Simulation summary

As1 K4 Na2 Sb1 [P-6m2, #187] was studied in r²SCAN+rVV10, where its rms displacement along one axis at 298 K (K) equals 0.171 Å, its rms displacement along one axis at 298 K (Na) equals 0.172 Å, its rms displacement along one axis at 298 K (Sb) equals 0.125 Å and its rms displacement along one axis at 298 K (As) equals 0.132 Å.
Within r2SCAN meta-GGA, Hf1 Ni1 Si1 [Pnma, #62] is found to have a rms displacement along one axis at 298 K (Hf) of 0.057 Å, a rms displacement along one axis at 298 K (Ni) of 0.067 Å and a rms displacement along one axis at 298 K (Si) of 0.063 Å.
spinel Sn3N4 [Fd-3m] was studied in r2SCAN meta-GGA, where its rms displacement along one axis at 298 K (Sn) equals 0.056 Å and its rms displacement along one axis at 298 K (N) equals 0.064 Å.
Co1 La2 O6 Ti1 [P2$_{1}$/c, #14] was studied in r²SCAN+U, where its rms displacement along one axis at 298 K (La) equals 0.075 Å, its rms displacement along one axis at 298 K (Co) equals 0.066 Å, its rms displacement along one axis at 298 K (Ti) equals 0.064 Å and its rms displacement along one axis at 298 K (O) equals 0.084 Å.
Within r²SCAN+U, Fe1 O8 Rh3 Zn2 [R-3m, #166] is found to have a rms displacement along one axis at 298 K (Zn) of 0.075 Å, a rms displacement along one axis at 298 K (Fe) of 0.073 Å, a rms displacement along one axis at 298 K (Rh) of 0.055 Å and a rms displacement along one axis at 298 K (O) of 0.070 Å.
Ge(TeO3)2 [P21/c] was studied in r2SCAN meta-GGA, where its rms displacement along one axis at 298 K (Ge) equals 0.081 Å, its rms displacement along one axis at 298 K (Te) equals 0.087 Å and its rms displacement along one axis at 298 K (O) equals 0.102 Å.
In1 Pd2 Sb1 Zr2 [I-42d, #122] was studied in r2SCAN meta-GGA, where its rms displacement along one axis at 298 K (Zr) equals 0.069 Å, its rms displacement along one axis at 298 K (Pd) equals 0.072 Å, its rms displacement along one axis at 298 K (In) equals 0.073 Å and its rms displacement along one axis at 298 K (Sb) equals 0.071 Å.
PbFCl-type LaSF was studied in r2SCAN meta-GGA, where its rms displacement along one axis at 298 K (La) equals 0.075 Å, its rms displacement along one axis at 298 K (S) equals 0.084 Å and its rms displacement along one axis at 298 K (F) equals 0.096 Å.